First-principles data

SevenNet-l3i5 (machine-learned potential) predicts that a freestanding sheet of U₂O₄BrCl has a mixing enthalpy ΔH_mix with respect to UO₂Br and UO₂Cl in the same 2D structure of 0.158 meV/atom.